Computed values

hexagonal wurtzite Al0.67Sc0.33N with a cation-site Be fraction of 8.33% and an anion-site O fraction of 8.33%, σ = 0, monodomain, single SQS configuration, Al28Sc16Be4N44O4 | r2SCAN (remark: not checked against measurements; functionals disagree widely) | piezoelectric constant e33 2.42 C/m²
the gas-phase reaction SiH3Me + H2O → SiH3(OH) + CH4 | ωB97M-V//PBE0-D3(BJ) | enthalpy of reaction at 298 K -84.9 kJ mol⁻¹ | ΔG (298 K, 1 bar) -85 kJ mol⁻¹ | ΔG (500 K, 1 bar) -84 kJ mol⁻¹ | ΔG (700 K, 1 bar) -84 kJ mol⁻¹
polar orthorhombic (Pca21) Hf0.5Zr0.5O2 with Cd on 9.38% of the cation sites and compensating vacancies on 4.69% of the O sites, cell relaxed to zero stress, single Zr15Hf14Cd3O61 SQS, all units switched together through Pbcm, oxygen penetrating the cation planes | HSE06 on r2SCAN+rVV10 geometries (remark: not checked against measurements; the polar phase is strongly distorted; a more distorted form of the stress-free polar phase is lower) | switching barrier Eb 203.0 meV per formula unit
diamond cubic Si (Fd-3m), Sn on Si's site next to interstitial Si, charge +1, spin 1/2, about Cs symmetry, nucleus: Sn with 5 Si at 2.52 to 2.68 Å, part of the defect, 2.68 Å from the atom with the most spin | DD-PBE0 on HSE06 geometries (remark: this charge is never the stable one; rough, as it's sensitive to the k-mesh; the isotropic part lacks core polarization) | ¹¹⁹Sn isotropic hyperfine parameter -24.4 MHz | anisotropic ¹¹⁹Sn hyperfine coupling constant b (A∥ = a + 2b) -3.42 MHz